{"compound": "InGaAlAs3(010)", "space_group": "Imm2", "system": "8.2 Å thick layer", "method": "PBE0@PBE", "theoretical band gap [eV]": 2.36}
{"compound": "CO2", "system": "(0001) film, about 8 Å thick, with S for the outermost O", "method": "GLLB-SC", "theoretical band gap [eV]": 4.37}
{"compound": "TaTi(110)", "space_group": "Pm-3m", "system": "9.3 Å thick layer", "method": "rev-vdW-DF2", "theoretical band gap [eV]": 0.00}
{"compound": "Ga6Se5S", "system": "freestanding sheet", "method": "PBE0@PBE", "theoretical band gap [eV]": 3.76}
{"compound": "KNa3Te2O6", "space_group": "P-3", "method": "hybrid DFT (HSE06)", "theoretical band gap [eV]": 4.77}
{"compound": "orthorhombic perovskite NaMgF3(001)", "system": "10.7 Å thick layer", "method": "HSE06@PBE", "theoretical band gap [eV]": 8.12}
{"compound": "KTlCl2(10-10)", "space_group": "P-3m1", "system": "3.7 Å thick layer", "method": "PBE+D4", "theoretical band gap [eV]": 3.34}
{"compound": "LaYO3(11-20)", "space_group": "P3m1", "system": "5.7 Å thick layer", "method": "DFT (PBEsol)", "theoretical band gap [eV]": 2.57}
{"compound": "ZrS", "system": "slab cut parallel to the (10-10) plane, thickness ~12 Å, Se replacing the outermost S atoms", "method": "hybrid DFT (HSE06)", "theoretical band gap [eV]": 0.00}
{"compound": "LaBi3", "system": "(111) film, about 9 Å thick", "method": "DFT (PBE)", "theoretical band gap [eV]": 0.00}
{"compound": "AgTlTe(010)", "space_group": "Pnma", "system": "9.9 Å thick layer", "method": "HSE06@PBE", "remark": "doubtful: the cells may differ in a second way, such as a distortion that only some of them made, so their differences needn't come from the stated change", "theoretical band gap [eV]": 1.81}
{"compound": "CsICl2", "space_group": "R-3m", "method": "HSE06@PBE", "theoretical band gap [eV]": 3.21}